[DFT (PBEsol)] ordered Zr0.5Ti0.5Si0.5Ge0.5 (#47), 1 + 1 superlattice: average nearest-neighbor distance around Si (CN = 12) = 2.873 Å